Calculated properties

## Ru(cyclo[CCHCHCHCH])(C2H5)(CO)2 adsorbed on Ru(10-15)
r2SCAN+rVV10//rev-vdW-DF2 results
remark: the same calculation in rev-vdW-DF2 missed its lab check
formation energy w.r.t. Ru(s) + CH4(g) + H2O(g) + H2(g): 7.49 eV

## CH3CH(CH3)CH3* formation via Ta(CH3CH(CH2)CH3)(CH3)3Cl* + H* → Ta(CH3)3Cl* + CH3CH(CH3)CH3* on the Al3Ta(110) surface terminated by aluminum
r2SCAN+rVV10//rev-vdW-DF2 results
remark: this method puts whole depositions too far uphill
ΔE_rxn (species adsorbed separately): -1.75 eV

## wurtzite ZnO (P63mc), Nb on Zn's site, with chemical potentials relative to the elements of 0 eV for Nb and 0 eV for Zn
r2SCAN with HSE06 band edges + a polaron self-interaction correction results
remark: not checked against measurements
E_form at the VBM (q = +2): -5.30 eV

## hcp Ru(0001) / ~5 Å melt-quenched TaN / hcp Ru(0001) junction, best of 3 small samples by total energy, bottom/middle/top order, close-packed rows ∥ close-packed rows
LAK + Landauer transport results
remark: the same calculation in r2SCAN missed its lab check on sharp joins of pure metals; a learned potential made the glass
specific resistance (resistance × area): 2.77 fΩ m²
electron reflection coefficient R (mean): 82.5 %
Landauer conductance per unit area: 0.2977 ×10¹⁵ S/m²

## amorphous InGaZnO_x (In/Ga/Zn molar ratio 2/3/1), O atom (neighbours Ga at 1.90 Å (which has 4 O), Zn at 2.03 Å (4 O), Ga at 2.03 Å (5 O), In at 2.19 Å (5 O); 2.37 Å from the defect) at an O vacancy (charge +1; the missing O was bonded to 1 In and 2 Ga; nearest metals Ga at 1.8 Å, In at 2.1 Å, Ga at 2.6 Å, Ga at 3.4 Å and Ga at 3.7 Å)
r²SCAN results
remark: not checked against measurements; a learned potential made the glass; this form is never the stable one in HSE06
¹⁷O isotropic hyperfine coupling constant: -88.0 MHz
smallest-magnitude ¹⁷O A-tensor principal component: -81.0 MHz
oxygen-17 principal hyperfine parameter A of intermediate magnitude: -81.0 MHz
oxygen-17 principal hyperfine parameter A of largest magnitude: -103 MHz

## the reaction TaF3* → TaF2* + F* on Si-terminated TaSi2(10-12)
harmonic transition-state theory on rev-vdW-DF2 results
remark: this method missed its lab check on barriers
log10 of the forward rate coefficient in s⁻¹ at 200 °C: 8.0
log10 of the forward rate coefficient in s⁻¹ at 300 °C: 8.9
log10 of the forward rate coefficient in s⁻¹ at 400 °C: 9.6
300 °C reverse rate constant per site at unit coverages, log10(k/s⁻¹): 6.8
log₁₀ of the surface reaction probability per collision from the gas phase at 300 °C: 0.0

## clean Mo(110), reaction MoCl5 → MoCl4* + Cl* at a full inhibitor layer of 3-hexyne (bound by hexyne → C6H9* + ½ H2; 3.3 per nm²), less one molecule per cell,, 1.54 nm² supercell
r2SCAN+rVV10 results
remark: an unconfirmed saddle
min of the two reacting Mo-Cl distances at the TS: 2.63 angstrom
longer reacting Mo-Cl distance at the transition state: 3.05 angstrom
reacting molybdenum–molybdenum internuclear distance in the activated complex: 2.70 angstrom

## gaseous CH3C(CH3)NCCH, N2 bath gas at 100 Pa, reactant at 10 Pa
unimolecular rate theory on ωB97M-V//PBE0-D3(BJ) results
remark: this method missed its lab check on main-group rates; faster routes may be missing
log10 of an upper bound on the total one-step unimolecular decomposition rate in s⁻¹ at 100 °C: -34.3
log10 of an upper bound on the total one-step unimolecular decomposition rate in s⁻¹ at 200 °C: -23.5
log10 of an upper bound on the total one-step unimolecular decomposition rate in s⁻¹ at 300 °C: -16.4
log10 of an upper bound on the total one-step unimolecular decomposition rate in s⁻¹ at 400 °C: -11.3
T at which k_uni,max = 0.01 s⁻¹ (upper bound, all one-step unimolecular decomposition channels): 705 °C